At the r²SCAN + T-matrix and Boltzmann transport level, Cd_{Si} in 4H-silicon carbide (P6_3mc) (4H polytype, hexagonal silicon site, q = +1, 3 unpaired spins, without phonon-carrier scattering, defect density 1e20 cm⁻³, orientation-averaged) (remark: this method missed its lab check on dopants that give free carriers; the defect's scattering is probably a little low; leaves out scattering by the defect's spin or reorientation) shows a lattice contribution to thermal conductivity at 300 K including boundary scattering with Lb = 20 nm of 24.9 W/(m·K), a lattice contribution to thermal conductivity at 300 K including boundary scattering with Lb = 100 nm of 52.7 W/(m·K) and a lattice contribution to thermal conductivity at 300 K including boundary scattering with Lb = 1000 nm of 84.8 W/(m·K).